Computed values

* the reaction Mo(CH3C(CH2)(CH3)N)((CH3)3CN)(N(CH3)2)2* → Mo((CH3)3CN)(N(CH3)2)2* + CH3C(CH2)(CH3)N* on Si-terminated Mo5Si3(110): rev-vdW-DF2 Mo-N separation at the saddle point for the dissociating bond 2.93 Å, magnitude of the imaginary frequency at the transition state in the rigid-slab approximation 150 cm^-1, total net Bader charge of the adsorbed species in the TS geometry -1.90 e, change in forward activation energy on including zero-point energy -0.07 eV
* the reaction Mo(HN(CH3)2)(N(CH3)2)3(NH2)* → Mo(N(CH3)2)3(NH2)* + HN(CH3)2* on Mo/N-terminated β-Mo2N(001): rev-vdW-DF2 (remark: the barrier may be too low, as DFT didn't follow the whole path) Mo-N separation at the saddle point for the dissociating bond 3.18 Å, magnitude of the imaginary frequency at the transition state in the rigid-slab approximation 460 cm^-1, total net Bader charge of the adsorbed species in the TS geometry -1.00 e, change in forward activation energy on including zero-point energy -0.08 eV
* dissociation of one N(CH3)2 ligand from adsorbed Mo((CH3)3CN)2(N(CH3)2)2, giving Mo((CH3)3CN)2(N(CH3)2)* and N(CH3)2*, on Mo(110) at a CH3 precoverage of 5.7 nm⁻², slab cell with a surface area of 1.75 nm²: rev-vdW-DF2 (remark: the saddle has no imaginary mode on a rigid slab; getting through the layer probably has a higher barrier) Mo-N separation at the saddle point for the dissociating bond 3.44 Å, total net Bader charge of the adsorbed species in the TS geometry -1.41 e, change in forward activation energy on including zero-point energy 0.07 eV